First-principles data

Calculations on F8Rb2Zn3 (C2/m, No. 12) with r²SCAN + SOC yield a r2SCAN+SOC band gap of 4.85 eV. With r²SCAN + SOC, we obtain for Ag2Cd3Cl8 (C2/m, No. 12) a r2SCAN+SOC band gap of 2.90 eV. Calculations on C15H14Cl2 (P-1, No. 2) with r²SCAN + SOC yield a r2SCAN+SOC band gap of 3.72 eV. Calculations on S4TiTl2 (Pbca, No. 61) with r²SCAN + SOC yield a r2SCAN+SOC band gap of 1.40 eV. With r²SCAN + SOC, we obtain for CsMgSe3Y (P2_1/m, No. 11) a r2SCAN+SOC band gap of 2.65 eV. With r²SCAN + SOC, we obtain for Ba2ClH2IO2 (P3m1, No. 156) a r2SCAN+SOC band gap of 3.81 eV. With r²SCAN + SOC, we obtain for B2O13S3Sr (Pnma, No. 62) a r2SCAN+SOC band gap of 7.32 eV. Calculations on H10O8Se (P-42_1c, No. 114) with r²SCAN + SOC yield a r2SCAN+SOC band gap of 5.15 eV. With r²SCAN + SOC, we obtain for pentasodium aluminate (Na5AlO4) (Pbca, No. 61) a r2SCAN+SOC band gap of 3.24 eV. Calculations on Ba4ISbTe2 (P2/m, No. 10) with r²SCAN + SOC yield a r2SCAN+SOC band gap of 0.45 eV. Calculations on LiN3Ti2 (Immm, No. 71) with r²SCAN + SOC yield a r2SCAN+SOC band gap of 0.45 eV. With r²SCAN + SOC, we obtain for Ba2CdI2S2 (I4/mmm, No. 139) a r2SCAN+SOC band gap of 0.54 eV.